Simulation summary

r2SCAN + SOC gives conduction electrons in barium magnesium carbonate (R$\bar{3}$m, no. 166) a Seebeck coefficient at 300 K (doping 1e+18 per cm³) of -492 μV/K, a Seebeck coefficient at 300 K (doping 1e+19 per cm³) of -297 μV/K, a Seebeck coefficient at 300 K (doping 1e+20 per cm³) of -134 μV/K and a Seebeck coefficient at 300 K (doping 1e+21 per cm³) of -44 μV/K.
r2SCAN + SOC gives holes in Sr2CuZn2P3 (P63/mmc) (remark: The undoped crystal's own electrons and holes change the coefficient by 10 μV/K or more up to 10¹⁹ per cm³ at 600 K and up to 10²⁰ at 900 K, and the second set's often at heavier doping and lower temperature too. Those values hang on the gap, and on giving electrons and holes the same relaxation time. r2SCAN usually makes a gap too narrow. HSE06 gives these bands a gap of 0.81 eV) a Seebeck coefficient at 300 K (doping 1e+18 per cm³) of 464 μV/K, a Seebeck coefficient at 300 K (doping 1e+19 per cm³) of 274 μV/K, a Seebeck coefficient at 300 K (doping 1e+20 per cm³) of 111 μV/K and a Seebeck coefficient at 300 K (doping 1e+21 per cm³) of 13 μV/K.
HSE06 + SOC gives electrons in LaYCu2O4 (P-3m1) a Seebeck coefficient at 300 K (doping 1e+18 per cm³) of -586 μV/K, a Seebeck coefficient at 300 K (doping 1e+19 per cm³) of -389 μV/K, a Seebeck coefficient at 300 K (doping 1e+20 per cm³) of -200 μV/K and a Seebeck coefficient at 300 K (doping 1e+21 per cm³) of -63 μV/K.
HSE06 + SOC gives p-type carriers in Bi$_2$SnSe$_4$ (R$\bar{3}$m, no. 166) a Seebeck coefficient at 300 K (doping 1e+18 per cm³) of 518 μV/K, a Seebeck coefficient at 300 K (doping 1e+19 per cm³) of 349 μV/K, a Seebeck coefficient at 300 K (doping 1e+20 per cm³) of 191 μV/K and a Seebeck coefficient at 300 K (doping 1e+21 per cm³) of 75 μV/K.
HSE06 + SOC predicts that p-type carriers in SrSi(AsO$_4$)$_2$ (C2/m, no. 12) has a Seebeck coefficient at 300 K (doping 1e+18 per cm³) of 675 μV/K, a Seebeck coefficient at 300 K (doping 1e+19 per cm³) of 476 μV/K, a Seebeck coefficient at 300 K (doping 1e+20 per cm³) of 280 μV/K and a Seebeck coefficient at 300 K (doping 1e+21 per cm³) of 102 μV/K.
HSE06 + SOC gives conduction electrons in Sr$_5$Sn$_2$P$_6$ (Pbam, no. 55) a Seebeck coefficient at 300 K (doping 1e+18 per cm³) of -323 μV/K, a Seebeck coefficient at 300 K (doping 1e+19 per cm³) of -148 μV/K and a Seebeck coefficient at 300 K (doping 1e+20 per cm³) of -61 μV/K.
r2SCAN + SOC gives p-type carriers in PdGeS (Pca2$_1$, no. 29) (remark: The undoped crystal's own electrons and holes change the coefficient by 10 μV/K or more up to 10¹⁸ per cm³ at 300 K, up to 10¹⁹ at 600 K and up to 10²⁰ at 900 K, and the second set's often at heavier doping and lower temperature too. Those values, of which some even have their sign reversed, hang on the gap, and on giving electrons and holes the same relaxation time. r2SCAN usually makes a gap too narrow. HSE06 gives these bands a gap of 0.46 eV) a Seebeck coefficient at 300 K (doping 1e+18 per cm³) of 490 μV/K, a Seebeck coefficient at 300 K (doping 1e+19 per cm³) of 318 μV/K, a Seebeck coefficient at 300 K (doping 1e+20 per cm³) of 140 μV/K and a Seebeck coefficient at 300 K (doping 1e+21 per cm³) of 66 μV/K.
HSE06 + SOC gives conduction electrons in boron nitride (P$\bar{6}$m2, no. 187) a Seebeck coefficient at 300 K (doping 1e+18 per cm³) of -657 μV/K, a Seebeck coefficient at 300 K (doping 1e+19 per cm³) of -459 μV/K, a Seebeck coefficient at 300 K (doping 1e+20 per cm³) of -263 μV/K and a Seebeck coefficient at 300 K (doping 1e+21 per cm³) of -94 μV/K.